Calculated properties

crystal & case & method & net spin moment of the cell [μB] & largest spin moment on one atom [μB] \\
\hline
chalcopyrite copper aluminum ditelluride & Ti_Cu center, 1 in 8 & PBE0-1/3 & 3 & 1.752 \\